{"compound": "the gas-phase reaction Cu(NEtMe) → Cu + NEtMe", "method": "CCSD(T)//PBE0-D3(BJ)", "remark": "not checked against measurements; the program warned about an electronic state", "bond dissociation enthalpy, ΔH_298 [kJ/mol]": 213.1}
{"compound": "gas-phase reaction NiCl2(NMe3) → NiCl2 + NMe3", "method": "CCSD(T)//PBE0-D3(BJ)", "remark": "the program warned about an electronic state", "bond dissociation enthalpy, ΔH_298 [kJ/mol]": 148.5}
{"compound": "gas-phase reaction CuH → Cu + H", "method": "CCSD(T)//PBE0-D3(BJ)", "remark": "not checked against measurements; the program warned about an electronic state", "bond dissociation enthalpy, ΔH_298 [kJ/mol]": 277.0}